DFT results

formula & system & method & remark & greatest depth of the O (below the host's highest atom, negative above it) [Å] & closest approach of the projectile to any Mo atom [Å] & closest approach of the projectile to any S atom [Å] \\
\hline
MoS2 in the monolayer limit & one impact of a neutral 5 eV O atom, incident along the normal, aimed at a point 0.1 Å from the highest Mo atom, on a line that passes 1.77 Å from S at the top and 1.80 Å from S at the top, slab at 0 K & r²SCAN molecular dynamics & one trajectory, not a mean & -0.02 & 1.72 & 1.29 \\